Simulation summary

GaIn2Rh2La3 (Amm2, orthorhombic)
functional: r2SCAN
bulk modulus B: 61 GPa

AlInO3 (R3, rhombohedral), Zn atom occupying an Al lattice site (Zn(Al)) (site 2 of 2), 1 in 8
functional: PBEsol
lattice constant a: 5.112 Å
cell length c: 14.93 Å
⟨d⟩ from the doped site to its 6 NNs: 2.093 Å
volume change per atom: 0.785 %